compound	space group	system	theory	result
WMo3Se4S4	P3m1	at 300 K	r²SCAN+rVV10	median velocity of phonons carrying heat along the best-conducting direction 2.8 km s⁻¹; median τ of heat-carrying phonons along the κ_max direction 34 ps
IrS4	P21/c	temperature: 300 K	r²SCAN+rVV10	median velocity of phonons carrying heat along the best-conducting direction 2.8 km s⁻¹; median τ of heat-carrying phonons along the κ_max direction 30 ps
Sr2InAlO5	Cmc21	temperature: 300 K	r²SCAN	median heat-carrier speed in the least thermally conductive direction 2.7 km s⁻¹; median relaxation time of heat-carrying phonons along the lowest-κ direction 14 ps
Sr2Cu3O4Br2	I4/mmm	temperature: 600 K	r²SCAN	median velocity of phonons carrying heat along the best-conducting direction 2.0 km s⁻¹; median τ of heat-carrying phonons along the κ_max direction 1.9 ps
IrO2	P42/mnm	at 600 K	r²SCAN	median velocity of phonons carrying heat along the best-conducting direction 3.0 km s⁻¹; median τ of heat-carrying phonons along the κ_max direction 17 ps
SrNiTeO6	P312	at 600 K	r²SCAN+U	median velocity of phonons carrying heat along the best-conducting direction 2.4 km s⁻¹; median τ of heat-carrying phonons along the κ_max direction 5.1 ps
AuInS2	P63/mmc	at 300 K	r²SCAN	median velocity of phonons carrying heat along the best-conducting direction 2.2 km s⁻¹; median τ of heat-carrying phonons along the κ_max direction 31 ps
PdSO4	C2/c	at 300 K	r²SCAN	median heat-carrier speed in the least thermally conductive direction 1.7 km s⁻¹; median relaxation time of heat-carrying phonons along the lowest-κ direction 13 ps